DFT results

Calculations on the hexagonal Ta<sub>4</sub>AlC<sub>3</sub>(0001)/tetragonal SnO<sub>2</sub>(100) interface with r²SCAN+rVV10 yield a shortest distance across of 2.02 Å and an interface dipole of -0.998 eV.
Calculations on Al(111) on HfC(001) (rock salt structure) with r²SCAN+rVV10 yield a work of separation of 2.12 J/m², a work of adhesion (at most twice the metal's surface energy) of 2.06 J/m², a contact angle of 0 degrees and a spacing of 2.33 Å.
Calculations on the La<sub>4</sub>Ga<sub>3</sub>Ge(001) surface (Pmm2, orthorhombic) with r²SCAN yield a surface energy of 0.58 J/m².
Calculations on the InP/ZnSe heterojunction, coherently strained to (110)-oriented In<sub>0.75</sub>Ga<sub>0.25</sub>P with HSE06 + SOC (remark: this method failed a lab check: barrier for electrons) yield an electron barrier from the first layer into the second of 0.128 eV.
With r²SCAN+rVV10, we obtain for the orthorhombic Ir<sub>3</sub>Si<sub>4</sub>(100)/hexagonal NbAu<sub>2</sub>(10-10) interface a work of separation of 4.05 J/m², a shortest distance across of 2.43 Å and a contact potential of 0.354 eV.
With r²SCAN+rVV10, we obtain for the anti-Ruddlesden-Popper Ca<sub>4</sub>P<sub>2</sub>O(001)/cubic NaCl(100) interface a work of separation of 0.341 J/m², a shortest distance across of 2.93 Å and an interface dipole of 0.604 eV.
Calculations on P63/mmc MoTe2(0001) on Fdd2 Ag2O3(010) with r²SCAN+rVV10 yield a work of separation of 1.15 J/m², a shortest distance across of 1.88 Å and an interface dipole of -1.57 eV.
With r²SCAN+rVV10, we obtain for the rhombohedral RbErO<sub>2</sub>(0001)/hexagonal MoTe<sub>2</sub>(0001) interface a work of separation of 0.297 J/m², a shortest distance across of 3.98 Å and an interface dipole of -2.59 eV.